First-principles data

compound & space group & system & functional & volume [Å³/atom] \\
\hline
CsRbNbCl4Br2 & I-4m2 & +1.5% uniaxial strain along [001] & SevenNet-l3i5 (machine-learned potential) & 34.2 \\